Simulation summary

Calculations on Hf4AuC2S in P-6m2 with HSE03 yield a V/N of 16 Å3/atom. Calculations on antiperovskite Co3ZnC with MACE-MPA-0 (machine-learned potential) yield a formation energy from the elements of 0.0 eV atom⁻¹. Calculations on CdInBiTe in R3m with SCAN+rVV10 yield a V/N of 36 Å3/atom. With GGA-PBEsol, we obtain for InAsO3 in R3m an average electron effective mass of 0.45 m_0.